DFT results

[DFT (r2SCAN)] interstitial C near the interface of SiO2 on the polar faces of 4H-SiC, 2.1 Å into the amorphous SiO2 from interface 1, the Si face, (0001), of 4H-SiC against SiO2, bonded to 1 O at charge +2, bonded to 1 H + 1 O + 1 Si at charge -1 (remark: one site in one model; shallow levels aren't counted; the defect moves or rebonds away from this site; its depth differs with its charge): stable charge with the Fermi level at the VBM of 4H-SiC = 2 e